Relaxed structures from a DFT study of the aqueous cleavage of the Si-N bond of Si(NH2)2F-NHSiH3 (a cluster model of silicon nitride) by HCl; 3 further explicit waters, its parts already together

They can include metastable forms and fragments. Learned potentials proposed many of the starting structures.

An intermediate (1 Cl, 1 F, 15 H, 3 N, 3 O and 2 Si atoms, singlet), relaxed in B3LYP-D4 in a continuum of water:
25
pbc="F F F"
N 2.326 -0.222 1.476
Si 1.105 0.205 0
N 0.111 0.744 -1.585
F 2.205 1.361 -0.411
N -0.188 0.625 1.041
Si -0.419 0.618 2.759
Cl -2.674 -0.939 -2.295
O 1.398 -1.307 -0.571
O 0.025 -2.482 -2.576
O -2.886 1.35 -0.139
H 2.533 0.563 2.105
H 3.23 -0.505 1.081
H -0.755 0.2 -1.76
H -0.169 1.729 -1.543
H 0.378 -2.302 -3.461
H -1.809 1.054 3.025
H -0.204 -0.732 3.346
H 0.527 1.536 3.448
H -0.867 -2.058 -2.568
H -1.056 0.913 0.57
H -2.92 0.613 -0.792
H 2.024 -1.011 2.057
H 0.9 -1.682 -1.343
H -3.498 1.082 0.563
H 0.683 0.648 -2.43
